First-principles data

Calculations on BaSrSi4O4N4 (P1) with r²SCAN yield an electronic permittivity of 3.38, an ionic permittivity of 7.34, a refractive index of 1.84, a birefringence of 0.057, a reflectance below the gap of 0.087 and an electronic polarisability of 19.8 Å³ per formula unit.
Calculations on MgZn4O5 (P3m1) with r²SCAN yield an electronic permittivity of 3.95, an ionic permittivity of 4.32, a refractive index of 1.99, a birefringence of 0.012, a reflectance below the gap of 0.109 and an electronic polarisability of 14.0 Å³ per formula unit.
Calculations on BaMgS2 (Cmcm) with r²SCAN and r²SCAN+rVV10 (remark: has imaginary modes) yield an electronic permittivity of 4.41, a refractive index of 2.10, a birefringence of 0.032, a reflectance below the gap of 0.126, an electronic polarisability of 13.2 Å³ per formula unit and a highest polar longitudinal frequency of 448 cm-1.
With r²SCAN and HSE06, we obtain for AgCuF6 (R-3) an electronic permittivity of 5.25, an ionic permittivity of 3.04, a refractive index of 2.29, a birefringence of 0.144, a reflectance below the gap of 0.154 and an electronic polarisability of 14.0 Å³ per formula unit.